DFT results

Within r²SCAN, migration of the helium interstitial in fluorite-type CoSi$_{2}$ in #225 (path: the lowest for long-range travel) (remark: not checked against measurements) is found to have a lowest principal value of the saddle's elastic dipole less the ground state's orientation average (positive if it expands the crystal) of 7.5 eV, a middle principal value of the saddle's elastic dipole less the ground state's orientation average (positive if it expands the crystal) of 8.9 eV and a highest principal value of the saddle's elastic dipole less the ground state's orientation average (positive if it expands the crystal) of 10.4 eV.

Gallium-vacancy-assisted migration of gallium-site zirconium in GaN (path: the lowest for long-range travel, charge -2) was studied in GGA-PBEsol (remark: a rival form or path lies close; not checked against measurements), where its lowest principal value of the saddle's elastic dipole less the ground state's orientation average (positive if it expands the crystal) equals -3.3 eV, its middle principal value of the saddle's elastic dipole less the ground state's orientation average (positive if it expands the crystal) equals 0.8 eV and its highest principal value of the saddle's elastic dipole less the ground state's orientation average (positive if it expands the crystal) equals 15.1 eV.

Within RPBE, cobalt-vacancy-assisted migration of cobalt-site ruthenium in hcp Co in #194 (path: the lowest for long-range travel) (remark: a rival form or path lies close; this method missed its lab check) is found to have a lowest principal value of the saddle's elastic dipole less the ground state's orientation average (positive if it expands the crystal) of -2.0 eV, a middle principal value of the saddle's elastic dipole less the ground state's orientation average (positive if it expands the crystal) of 2.7 eV and a highest principal value of the saddle's elastic dipole less the ground state's orientation average (positive if it expands the crystal) of 6.1 eV.

F migration by the vacancy mechanism in rutile GeO2 in P42/mnm (path: the lowest for long-range travel, on O's site, paired with a vacancy of O, charge +1) was studied in r²SCAN (remark: a rival form or path lies close; a loosely converged saddle; not checked against measurements), where its lowest principal value of the saddle's elastic dipole less the ground state's orientation average (positive if it expands the crystal) equals 12.4 eV, its middle principal value of the saddle's elastic dipole less the ground state's orientation average (positive if it expands the crystal) equals 14.8 eV and its highest principal value of the saddle's elastic dipole less the ground state's orientation average (positive if it expands the crystal) equals 35.4 eV.

Within HSE, migration of the aluminum interstitial in C in #227 (path: the lowest for long-range travel, charge +3) (remark: the same calculation in r2SCAN missed its lab check) is found to have a lowest principal value of the saddle's elastic dipole less the ground state's orientation average (positive if it expands the crystal) of -19.5 eV, a middle principal value of the saddle's elastic dipole less the ground state's orientation average (positive if it expands the crystal) of 16.2 eV and a highest principal value of the saddle's elastic dipole less the ground state's orientation average (positive if it expands the crystal) of 16.2 eV.

Within GGA-PBEsol, C migration by the interstitial mechanism in HfO2 in Pca21 (path: the lowest for long-range travel along one line, charge +4) (remark: a rival form or path lies close; not checked against measurements) is found to have a lowest principal value of the saddle's elastic dipole less the ground state's orientation average (positive if it expands the crystal) of -10.5 eV, a middle principal value of the saddle's elastic dipole less the ground state's orientation average (positive if it expands the crystal) of -7.0 eV and a highest principal value of the saddle's elastic dipole less the ground state's orientation average (positive if it expands the crystal) of 8.7 eV.

Gold-vacancy-assisted migration of gold-site silver in Au (path: the lowest for long-range travel) was studied in GGA-PBEsol (remark: a rival form or path lies close; this method missed its lab check), where its lowest principal value of the saddle's elastic dipole less the ground state's orientation average (positive if it expands the crystal) equals 0.7 eV, its middle principal value of the saddle's elastic dipole less the ground state's orientation average (positive if it expands the crystal) equals 2.1 eV and its highest principal value of the saddle's elastic dipole less the ground state's orientation average (positive if it expands the crystal) equals 6.7 eV.

Within r²SCAN, migration of the zinc interstitial in ordered Hf$_{0.5}$Zr$_{0.5}$O$_{2}$ in #7 (an ordered alloy, path: the lowest for long-range travel along one line, charge 0) (remark: a rival form or path lies close; not checked against measurements) is found to have a lowest principal value of the saddle's elastic dipole less the ground state's orientation average (positive if it expands the crystal) of -0.5 eV, a middle principal value of the saddle's elastic dipole less the ground state's orientation average (positive if it expands the crystal) of 3.7 eV and a highest principal value of the saddle's elastic dipole less the ground state's orientation average (positive if it expands the crystal) of 13.4 eV.

Within HSE, gallium-vacancy-assisted migration of gallium-site germanium in GaAs (path: the lowest for long-range travel, charge -2) (remark: the same calculation in r2SCAN missed its lab check) is found to have a lowest principal value of the saddle's elastic dipole less the ground state's orientation average (positive if it expands the crystal) of -3.7 eV, a middle principal value of the saddle's elastic dipole less the ground state's orientation average (positive if it expands the crystal) of -1.1 eV and a highest principal value of the saddle's elastic dipole less the ground state's orientation average (positive if it expands the crystal) of 5.9 eV.

Within GGA-PBEsol, migration of the tungsten interstitial in AlN (path: the lowest for long-range travel within one plane, charge +2) (remark: the supercell may bias an open shell's anisotropy; not checked against measurements) is found to have a lowest principal value of the saddle's elastic dipole less the ground state's orientation average (positive if it expands the crystal) of -0.5 eV, a middle principal value of the saddle's elastic dipole less the ground state's orientation average (positive if it expands the crystal) of 11.6 eV and a highest principal value of the saddle's elastic dipole less the ground state's orientation average (positive if it expands the crystal) of 14.4 eV.

N migration by the interstitial mechanism in monoclinic ZrO2 in P21/c (path: the lowest for long-range travel within one plane, charge +3) was studied in r²SCAN (remark: not checked against measurements), where its lowest principal value of the saddle's elastic dipole less the ground state's orientation average (positive if it expands the crystal) equals 0.7 eV, its middle principal value of the saddle's elastic dipole less the ground state's orientation average (positive if it expands the crystal) equals 6.0 eV and its highest principal value of the saddle's elastic dipole less the ground state's orientation average (positive if it expands the crystal) equals 14.6 eV.

Within r²SCAN, tin-vacancy-assisted migration of tin-site tungsten in rutile SnO$_{2}$ in #136 (path: the lowest for long-range travel along one line, charge -2) (remark: not checked against measurements) is found to have a lowest principal value of the saddle's elastic dipole less the ground state's orientation average (positive if it expands the crystal) of -10.0 eV, a middle principal value of the saddle's elastic dipole less the ground state's orientation average (positive if it expands the crystal) of -8.2 eV and a highest principal value of the saddle's elastic dipole less the ground state's orientation average (positive if it expands the crystal) of 21.2 eV.

Within HSE, oxygen-vacancy-assisted migration of oxygen-site chlorine in alpha-Al$_{2}$O$_{3}$ (path: the lowest for long-range travel within one plane, charge +1) (remark: a rival form or path lies close; not checked against measurements) is found to have a lowest principal value of the saddle's elastic dipole less the ground state's orientation average (positive if it expands the crystal) of -1.3 eV, a middle principal value of the saddle's elastic dipole less the ground state's orientation average (positive if it expands the crystal) of 11.5 eV and a highest principal value of the saddle's elastic dipole less the ground state's orientation average (positive if it expands the crystal) of 13.8 eV.

Within GGA-PBEsol, migration of the platinum interstitial in InGaZnO$_{4}$ in #10 (with its cations ordered, path: the lowest for long-range travel along one line, charge +2) (remark: a rival form or path lies close; not checked against measurements) is found to have a lowest principal value of the saddle's elastic dipole less the ground state's orientation average (positive if it expands the crystal) of -4.6 eV, a middle principal value of the saddle's elastic dipole less the ground state's orientation average (positive if it expands the crystal) of 3.0 eV and a highest principal value of the saddle's elastic dipole less the ground state's orientation average (positive if it expands the crystal) of 5.8 eV.

Sb migration by the vacancy mechanism in diamond cubic Si in Fd-3m (path: the lowest for long-range travel, on Si's site, paired with a vacancy of Si, charge +1) was studied in r²SCAN (remark: a rival form or path lies close; this method missed its lab check), where its lowest principal value of the saddle's elastic dipole less the ground state's orientation average (positive if it expands the crystal) equals -5.6 eV, its middle principal value of the saddle's elastic dipole less the ground state's orientation average (positive if it expands the crystal) equals 3.3 eV and its highest principal value of the saddle's elastic dipole less the ground state's orientation average (positive if it expands the crystal) equals 5.6 eV.

Migration of the hydrogen interstitial in sphalerite (ZnS) (path: the lowest for long-range travel, charge +1) was studied in r²SCAN (remark: not checked against measurements), where its lowest principal value of the saddle's elastic dipole less the ground state's orientation average (positive if it expands the crystal) equals -6.7 eV, its middle principal value of the saddle's elastic dipole less the ground state's orientation average (positive if it expands the crystal) equals -0.9 eV and its highest principal value of the saddle's elastic dipole less the ground state's orientation average (positive if it expands the crystal) equals -0.7 eV.

Within r²SCAN, silicon-vacancy-assisted migration of silicon-site germanium in C54 TiSi$_{2}$ (path: the lowest for long-range travel along one line) (remark: a rival form or path lies close; not checked against measurements) is found to have a lowest principal value of the saddle's elastic dipole less the ground state's orientation average (positive if it expands the crystal) of -3.6 eV, a middle principal value of the saddle's elastic dipole less the ground state's orientation average (positive if it expands the crystal) of 3.0 eV and a highest principal value of the saddle's elastic dipole less the ground state's orientation average (positive if it expands the crystal) of 5.8 eV.

Vacancy-mediated silver self-diffusion in Ag (path: a nearest-neighbour hop) was studied in RPBE (remark: the same calculation in PBEsol missed its lab check), where its lowest principal value of the saddle's elastic dipole less the ground state's orientation average (positive if it expands the crystal) equals 0.0 eV, its middle principal value of the saddle's elastic dipole less the ground state's orientation average (positive if it expands the crystal) equals 0.6 eV and its highest principal value of the saddle's elastic dipole less the ground state's orientation average (positive if it expands the crystal) equals 4.5 eV.

Titanium-vacancy-assisted migration of titanium-site copper in TiN (path: the lowest for long-range travel) was studied in r²SCAN (remark: a rival form or path lies close; not checked against measurements), where its lowest principal value of the saddle's elastic dipole less the ground state's orientation average (positive if it expands the crystal) equals 3.5 eV, its middle principal value of the saddle's elastic dipole less the ground state's orientation average (positive if it expands the crystal) equals 11.6 eV and its highest principal value of the saddle's elastic dipole less the ground state's orientation average (positive if it expands the crystal) equals 21.7 eV.

Within r²SCAN, nitrogen-vacancy-assisted migration of nitrogen-site sulfur in rocksalt ZrN in #225 (path: the lowest for long-range travel) (remark: a rival form or path lies close; not checked against measurements) is found to have a lowest principal value of the saddle's elastic dipole less the ground state's orientation average (positive if it expands the crystal) of -14.9 eV, a middle principal value of the saddle's elastic dipole less the ground state's orientation average (positive if it expands the crystal) of 4.3 eV and a highest principal value of the saddle's elastic dipole less the ground state's orientation average (positive if it expands the crystal) of 29.5 eV.

Mo migration by the vacancy mechanism in Cu in Fm-3m (path: the lowest for long-range travel, on Cu's site, paired with a vacancy of Cu) was studied in r²SCAN (remark: a rival form or path lies close; the same calculation in PBEsol missed its lab check), where its lowest principal value of the saddle's elastic dipole less the ground state's orientation average (positive if it expands the crystal) equals -5.4 eV, its middle principal value of the saddle's elastic dipole less the ground state's orientation average (positive if it expands the crystal) equals 1.6 eV and its highest principal value of the saddle's elastic dipole less the ground state's orientation average (positive if it expands the crystal) equals 5.0 eV.

Fluorine-vacancy-assisted migration of fluorine-site oxygen in fluorite CaF$_{2}$ (path: the lowest for long-range travel, charge 0) was studied in GGA-PBEsol (remark: not checked against measurements), where its lowest principal value of the saddle's elastic dipole less the ground state's orientation average (positive if it expands the crystal) equals -4.2 eV, its middle principal value of the saddle's elastic dipole less the ground state's orientation average (positive if it expands the crystal) equals 1.0 eV and its highest principal value of the saddle's elastic dipole less the ground state's orientation average (positive if it expands the crystal) equals 4.4 eV.

Within r²SCAN, migration of the chlorine interstitial in 3C-SiC (path: the lowest for long-range travel, charge +1) (remark: a rival form or path lies close; not checked against measurements) is found to have a lowest principal value of the saddle's elastic dipole less the ground state's orientation average (positive if it expands the crystal) of -12.2 eV, a middle principal value of the saddle's elastic dipole less the ground state's orientation average (positive if it expands the crystal) of 6.1 eV and a highest principal value of the saddle's elastic dipole less the ground state's orientation average (positive if it expands the crystal) of 10.8 eV.

Migration of the fluorine interstitial in Ge (path: the lowest for long-range travel, charge -1) was studied in GGA-PBEsol (remark: the same calculation in r2SCAN missed its lab check), where its lowest principal value of the saddle's elastic dipole less the ground state's orientation average (positive if it expands the crystal) equals -4.6 eV, its middle principal value of the saddle's elastic dipole less the ground state's orientation average (positive if it expands the crystal) equals 4.1 eV and its highest principal value of the saddle's elastic dipole less the ground state's orientation average (positive if it expands the crystal) equals 4.1 eV.

Within RPBE, Cu migration by the vacancy mechanism in Al in Fm-3m (path: the lowest for long-range travel, on Al's site, paired with a vacancy of Al) (remark: a rival form or path lies close; the same calculation in PBEsol missed its lab check) is found to have a lowest principal value of the saddle's elastic dipole less the ground state's orientation average (positive if it expands the crystal) of 0.2 eV, a middle principal value of the saddle's elastic dipole less the ground state's orientation average (positive if it expands the crystal) of 2.2 eV and a highest principal value of the saddle's elastic dipole less the ground state's orientation average (positive if it expands the crystal) of 3.8 eV.

Migration of the boron interstitial in anatase TiO$_{2}$ in #141 (path: the lowest for long-range travel, charge +3) was studied in r²SCAN (remark: not checked against measurements), where its lowest principal value of the saddle's elastic dipole less the ground state's orientation average (positive if it expands the crystal) equals 1.3 eV, its middle principal value of the saddle's elastic dipole less the ground state's orientation average (positive if it expands the crystal) equals 3.9 eV and its highest principal value of the saddle's elastic dipole less the ground state's orientation average (positive if it expands the crystal) equals 5.0 eV.

Migration of the oxygen interstitial in fluorite-type NiSi$_{2}$ (path: the lowest for long-range travel) was studied in RPBE (remark: not checked against measurements), where its lowest principal value of the saddle's elastic dipole less the ground state's orientation average (positive if it expands the crystal) equals -7.0 eV, its middle principal value of the saddle's elastic dipole less the ground state's orientation average (positive if it expands the crystal) equals -2.3 eV and its highest principal value of the saddle's elastic dipole less the ground state's orientation average (positive if it expands the crystal) equals 2.9 eV.

Oxygen-vacancy-assisted migration of oxygen-site carbon in hexagonal La$_{2}$O$_{3}$ (path: the lowest for long-range travel within one plane, charge 0) was studied in GGA-PBEsol (remark: a rival form or path lies close; not checked against measurements), where its lowest principal value of the saddle's elastic dipole less the ground state's orientation average (positive if it expands the crystal) equals -8.9 eV, its middle principal value of the saddle's elastic dipole less the ground state's orientation average (positive if it expands the crystal) equals -1.5 eV and its highest principal value of the saddle's elastic dipole less the ground state's orientation average (positive if it expands the crystal) equals 1.9 eV.

Iridium-vacancy-assisted migration of iridium-site tin in Ir (path: the lowest for long-range travel) was studied in RPBE (remark: the same calculation in PBEsol missed its lab check), where its lowest principal value of the saddle's elastic dipole less the ground state's orientation average (positive if it expands the crystal) equals 0.2 eV, its middle principal value of the saddle's elastic dipole less the ground state's orientation average (positive if it expands the crystal) equals 4.4 eV and its highest principal value of the saddle's elastic dipole less the ground state's orientation average (positive if it expands the crystal) equals 17.4 eV.

Within r²SCAN, F migration by the interstitial mechanism in ZrSiO4 in I41/amd (path: the lowest for long-range travel along one line, charge -1) (remark: a rival form or path lies close; not checked against measurements) is found to have a lowest principal value of the saddle's elastic dipole less the ground state's orientation average (positive if it expands the crystal) of -4.2 eV, a middle principal value of the saddle's elastic dipole less the ground state's orientation average (positive if it expands the crystal) of 0.8 eV and a highest principal value of the saddle's elastic dipole less the ground state's orientation average (positive if it expands the crystal) of 3.9 eV.

Within GGA-PBEsol, migration of the carbon interstitial in zincblende Si$_{0.5}$Ge$_{0.5}$ in #216 (an ordered alloy, path: the lowest for long-range travel, charge 0) (remark: not checked against measurements) is found to have a lowest principal value of the saddle's elastic dipole less the ground state's orientation average (positive if it expands the crystal) of -9.6 eV, a middle principal value of the saddle's elastic dipole less the ground state's orientation average (positive if it expands the crystal) of -0.5 eV and a highest principal value of the saddle's elastic dipole less the ground state's orientation average (positive if it expands the crystal) of 5.6 eV.

Migration of the zinc interstitial in bixbyite In$_{2}$O$_{3}$ in #206 (path: the lowest for long-range travel, charge +2) was studied in GGA-PBEsol (remark: not checked against measurements), where its lowest principal value of the saddle's elastic dipole less the ground state's orientation average (positive if it expands the crystal) equals -1.0 eV, its middle principal value of the saddle's elastic dipole less the ground state's orientation average (positive if it expands the crystal) equals 8.2 eV and its highest principal value of the saddle's elastic dipole less the ground state's orientation average (positive if it expands the crystal) equals 9.7 eV.